crystal  case  functional  remark  contact hyperfine parameter for O-17 [MHz]  principal value of A(¹⁷O) with the smallest magnitude [MHz]  intermediate-magnitude principal value of the ¹⁷O hyperfine tensor [MHz]  largest-magnitude principal value of the ¹⁷O hyperfine tensor [MHz]
amorphous InGaZnO4 (cooled at 3 K/ps)  O atom (neighbours Ga at 1.87 Å (which has 4 O), Ga at 1.95 Å (5 O), In at 2.14 Å (5 O); 2.82 Å from the defect) at an O vacancy (charge +1; the missing O was bonded to 2 In and 1 Zn; nearest metals In at 2.0 Å, In at 2.1 Å, Zn at 2.1 Å, Ga at 2.9 Å and Zn at 3.4 Å)  HSE06 on r²SCAN geometries  not checked against measurements; a learned potential made the glass; this form is never the stable one in HSE06  -86.0  -70.0  -72.0  -116
amorphous In-Ga-Zn oxide (In:Ga:Zn = 1:1:2)  O atom (neighbours Zn at 1.88 Å (which has 3 O), Zn at 1.95 Å (4 O), In at 2.17 Å (6 O); H at 2.28 Å; 2.28 Å from the defect) with the most spin in its sphere at interstitial H (charge 0; as H on metal; nearest metals Zn at 1.7 Å, Zn at 2.0 Å, Ga at 2.6 Å, Ga at 3.3 Å and In at 3.3 Å)  HSE06 on r²SCAN geometries  a learned potential made the glass; the structure isn't a minimum in HSE06; this form is never the stable one in HSE06  -23.0  32.0  33.0  -135
amorphous In-Zn mixed oxide with a molar In-to-Zn ratio of 2:1  O atom (neighbours In at 2.12 Å (which has 5 O), In at 2.16 Å (5 O), In at 2.20 Å (4 O), In at 2.30 Å (6 O); 2.41 Å from the defect) at an O vacancy (charge +1; the missing O was bonded to 3 In and 1 Zn; nearest metals In at 1.8 Å, In at 2.2 Å, Zn at 2.2 Å, In at 2.8 Å and In at 3.6 Å)  r2SCAN  not checked against measurements; a learned potential made the glass; it may ionize in a larger cell; this form is never the stable one in HSE06  -65.3  -57.0  -57.1  -81.7
amorphous In-Zn mixed oxide with a molar In-to-Zn ratio of 1:2  O atom (neighbours Zn at 1.97 Å (which has 4 O), Zn at 2.14 Å (4 O), In at 2.25 Å (6 O), In at 2.34 Å (5 O), In at 2.62 Å (6 O); 2.53 Å from the defect) at interstitial H (charge 0; as H on metal; nearest metals Zn at 1.8 Å, Zn at 2.0 Å, In at 2.2 Å, Zn at 3.1 Å and Zn at 3.1 Å)  LAK on r²SCAN geometries  a learned potential made the glass; the structure isn't a minimum in HSE06; this form is never the stable one in HSE06  -20.5  -6.4  -6.8  -48.3
amorphous In-Ga oxide (In:Ga = 3:1)  O atom (neighbours Ga at 1.91 Å (which has 5 O), In at 2.15 Å (5 O), In at 2.20 Å (5 O), In at 2.51 Å (6 O); 2.63 Å from the defect) at an O vacancy (charge +1; the missing O was bonded to 3 In and 1 Ga; nearest metals In at 2.1 Å, In at 2.1 Å, Ga at 2.4 Å, In at 2.6 Å and In at 3.6 Å)  HSE06 on r²SCAN geometries  not checked against measurements; a learned potential made the glass; it may ionize in a larger cell; this form is never the stable one in HSE06  -50.1  -42.2  -42.3  -65.8
amorphous Ga-Zn mixed oxide with a molar Ga-to-Zn ratio of 1:1  O atom (neighbours Ga at 1.85 Å (which has 4 O), Ga at 1.86 Å (5 O), Ga at 1.96 Å (4 O); 2.92 Å from the defect) at an O vacancy (charge +1; the missing O was bonded to 2 Ga and 1 Zn; nearest metals Ga at 1.8 Å, Ga at 1.9 Å, Zn at 2.6 Å, Ga at 3.5 Å and Ga at 3.8 Å)  LAK on r²SCAN geometries  not checked against measurements; a learned potential made the glass; this form is never the stable one in HSE06  -34.6  -24.8  -25.0  -54.1
amorphous InGaZnO_x (In/Ga/Zn molar ratio 1/3/2)  O atom (neighbours Ga at 1.90 Å (which has 3 O), Ga at 1.93 Å (4 O), Zn at 2.11 Å (4 O), Ga at 2.21 Å (5 O); 2.8 Å from the defect) at an O vacancy (charge +1; the missing O was bonded to 1 Ga and 3 Zn; nearest metals Zn at 1.4 Å, Ga at 1.6 Å, Ga at 3.2 Å, Zn at 3.2 Å and Ga at 3.6 Å)  LAK on r²SCAN geometries  not checked against measurements; a learned potential made the glass; this form is never the stable one in HSE06  -38.0  -28.2  -28.5  -57.2
amorphous In-Ga oxide (In:Ga = 1:5)  O atom (neighbours Ga at 1.83 Å (which has 4 O), Ga at 1.88 Å (4 O), In at 2.09 Å (4 O); 2.98 Å from the defect) at an O vacancy (charge +1; the missing O was bonded to 1 In and 2 Ga; nearest metals Ga at 1.8 Å, In at 2.0 Å, Ga at 2.5 Å, Ga at 3.4 Å and Ga at 3.5 Å)  LAK on r²SCAN geometries  not checked against measurements; a learned potential made the glass  -75.0  -64.0  -65.0  -96.0
amorphous In-Ga mixed oxide with a molar In-to-Ga ratio of 1:1  O atom (neighbours Ga at 1.85 Å (which has 4 O), Ga at 1.89 Å (4 O), In at 2.06 Å (4 O); 2.78 Å from the defect) at an O vacancy (charge +1; the missing O was bonded to 2 In and 1 Ga; nearest metals Ga at 2.0 Å, In at 2.1 Å, In at 2.2 Å, Ga at 3.7 Å and In at 3.7 Å)  HSE06 on r²SCAN geometries  not checked against measurements; a learned potential made the glass; this form is never the stable one in HSE06  -60.1  -52.3  -52.8  -75.0
amorphous InGaZnO_x (In/Ga/Zn molar ratio 1/2/1)  O atom (neighbours Ga at 1.91 Å (which has 4 O), Ga at 1.94 Å (4 O), In at 2.27 Å (6 O), In at 2.32 Å (5 O); 3.5 Å from the defect) at an O vacancy (charge +1; the missing O was bonded to 1 In, 1 Ga and 1 Zn; nearest metals Ga at 1.9 Å, Zn at 2.0 Å, In at 2.6 Å, In at 3.1 Å and Ga at 3.4 Å)  HSE06 on r²SCAN geometries  not checked against measurements; a learned potential made the glass; this form is never the stable one in HSE06  -83.0  -72.0  -72.0  -104
amorphous InGaZnO_x (In/Ga/Zn molar ratio 1/3/6)  O atom (neighbours Ga at 1.78 Å (which has 3 O), Ga at 1.85 Å (4 O), Zn at 2.10 Å (5 O); 3.04 Å from the defect) at an O vacancy (charge +1; the missing O was bonded to 1 Ga and 3 Zn; nearest metals Ga at 1.8 Å, Zn at 1.9 Å, Zn at 2.1 Å, Zn at 2.6 Å and Ga at 3.1 Å)  HSE06 on r²SCAN geometries  not checked against measurements; a learned potential made the glass; this form is never the stable one in HSE06  -24.5  -14.5  -15.0  -44.0
amorphous InGaZnO_x (In/Ga/Zn molar ratio 5/1/6)  O atom (neighbours Zn at 2.00 Å (which has 3 O), In at 2.11 Å (5 O), Zn at 2.17 Å (5 O), In at 2.31 Å (6 O); 2.94 Å from the defect) at an O vacancy (charge +1; the missing O was bonded to 4 Zn; nearest metals Zn at 1.8 Å, Zn at 1.8 Å, Zn at 1.9 Å, Zn at 2.1 Å and Ga at 3.4 Å)  r2SCAN  not checked against measurements; a learned potential made the glass; it may ionize in a larger cell; this form is never the stable one in HSE06  -39.5  -32.3  -32.6  -53.5
In2O3 (amorphous)  O atom (neighbours In at 2.11 Å (which has 5 O), In at 2.19 Å (6 O), In at 2.31 Å (6 O), In at 2.37 Å (4 O); 3.1 Å from the defect) at an O vacancy (charge +1; the missing O was bonded to 4 In; nearest metals In at 2.0 Å, In at 2.3 Å, In at 2.4 Å, In at 2.8 Å and In at 4.0 Å)  HSE06 on r²SCAN geometries  not checked against measurements; a learned potential made the glass; it may ionize in a larger cell; this form is never the stable one in HSE06  -74.0  -57.0  -58.0  -107
amorphous InGaZnO_x (In/Ga/Zn molar ratio 2/1/3)  O atom (neighbours Ga at 1.86 Å (which has 3 O), Zn at 1.97 Å (4 O), In at 2.15 Å (5 O); 2.86 Å from the defect) at an O vacancy (charge +1; the missing O was bonded to 1 Ga and 2 Zn; nearest metals Ga at 1.7 Å, Zn at 2.0 Å, Zn at 2.1 Å, Zn at 3.0 Å and Ga at 3.5 Å)  LAK on r²SCAN geometries  not checked against measurements; a learned potential made the glass; this form is never the stable one in HSE06  -40.9  -30.6  -30.9  -61.2
amorphous Ga-Zn mixed oxide with a molar Ga-to-Zn ratio of 1:5  O atom (neighbours Ga at 1.88 Å (which has 4 O), Ga at 1.89 Å (4 O), Zn at 2.06 Å (3 O), Zn at 2.31 Å (4 O); 3.66 Å from the defect) at an O vacancy holding one H (charge 0; as H on metal; the missing O was bonded to 1 Ga and 3 Zn; nearest metals Ga at 1.6 Å, Zn at 2.0 Å, Zn at 2.1 Å, Zn at 2.8 Å and Ga at 3.2 Å)  LAK on r²SCAN geometries  not checked against measurements; a learned potential made the glass; this form is never the stable one in HSE06  -49.7  -43.2  -43.5  -62.5
amorphous InGaZnO_x (In/Ga/Zn molar ratio 3/1/1)  O atom (neighbours Zn at 1.97 Å (which has 4 O), In at 2.17 Å (6 O), In at 2.18 Å (6 O), In at 2.25 Å (6 O); 2.49 Å from the defect) with the most spin in its sphere at interstitial H (charge 0; as H on metal; nearest metals Zn at 1.7 Å, In at 1.9 Å, In at 3.4 Å, In at 3.5 Å and Zn at 3.6 Å)  HSE06 on r²SCAN geometries  a learned potential made the glass; the structure isn't a minimum in HSE06; this form is never the stable one in HSE06  -31.0  14.0  14.0  -122
amorphous In-Zn mixed oxide with a molar In-to-Zn ratio of 1:1  O atom (neighbours Zn at 1.93 Å (which has 4 O), Zn at 1.95 Å (4 O), Zn at 1.96 Å (3 O), In at 2.29 Å (6 O); 3.34 Å from the defect) at an O vacancy (charge +1; the missing O was bonded to 1 In and 2 Zn; nearest metals Zn at 1.7 Å, Zn at 1.9 Å, In at 2.4 Å, In at 3.4 Å and Zn at 3.6 Å)  LAK on r²SCAN geometries  not checked against measurements; a learned potential made the glass; it may ionize in a larger cell; this form is never the stable one in HSE06  -36.9  -27.6  -27.8  -55.3
amorphous Ga-Zn mixed oxide with a molar Ga-to-Zn ratio of 5:1  O atom (neighbours Ga at 1.84 Å (which has 4 O), Ga at 1.85 Å (4 O), Ga at 1.93 Å (3 O); 3.67 Å from the defect) at an O vacancy (charge +1; the missing O was bonded to 3 Ga; nearest metals Ga at 1.8 Å, Ga at 2.1 Å, Ga at 2.6 Å, Ga at 3.1 Å and Ga at 3.1 Å)  HSE06 on r²SCAN geometries  not checked against measurements; a learned potential made the glass; this form is never the stable one in HSE06  -60.4  -52.4  -52.6  -76.3
amorphous In-Ga mixed oxide with a molar In-to-Ga ratio of 2:1  O atom (neighbours In at 2.12 Å (which has 5 O), In at 2.19 Å (5 O), In at 2.27 Å (5 O), In at 2.45 Å (6 O); 3.26 Å from the defect) at an O vacancy (charge +1; the missing O was bonded to 4 In; nearest metals In at 2.1 Å, In at 2.2 Å, In at 2.3 Å, In at 2.7 Å and Ga at 3.6 Å)  HSE06 on r²SCAN geometries  not checked against measurements; a learned potential made the glass; this form is never the stable one in HSE06  -58.5  -43.9  -44.4  -87.2
amorphous Ga-Zn mixed oxide with a molar Ga-to-Zn ratio of 2:1  O atom (neighbours Ga at 1.87 Å (which has 4 O), Zn at 2.00 Å (4 O), Ga at 2.03 Å (5 O), Zn at 2.04 Å (6 O); 2.36 Å from the defect) at interstitial H (charge 0; as H on metal; nearest metals Zn at 1.7 Å, Ga at 1.9 Å, Ga at 2.6 Å, Zn at 2.8 Å and Ga at 3.4 Å)  r2SCAN  a learned potential made the glass; the structure isn't a minimum in HSE06; this form is never the stable one in HSE06  -36.5  -17.5  -17.8  -74.4